Calculated properties

According to DFT-HSE06, an O vacancy near the interface of SiO2 on Si(001) (model 2) (2.5 Å into the amorphous SiO2 from interface 1, at a site bonded to 2 Si) (remark: one site in one model; one charge is only metastable; this method missed its lab check) has a (+2/+1) charge transition level above the Si VBM of -0.43 eV, a trap depth below the Si conduction band, +2/+1 transition of 1.55 eV, a (+2/+1) charge transition level above the a-SiO2 VBM of 3.34 eV, a (+2/+1) charge transition level below the CBM of amorphous SiO2 of 4.14 eV, a (+2/0) charge transition level above the Si VBM of -1.25 eV and a trap depth below the Si conduction band, +2/0 transition of 2.38 eV. At the TASK level, interstitial H in the HfO2/Si(001) interface region (0.9 Å into the Si from interface 1, the upper (001) face of Si against HfO2, bonded to 1 O at charge +1, bonded to 1 Si at charge -1) (remark: one site in one model; its depth differs with its charge; the same calculation in HSE06 missed its lab check) shows a (+1/-1) charge transition level above the Si VBM of 0.38 eV.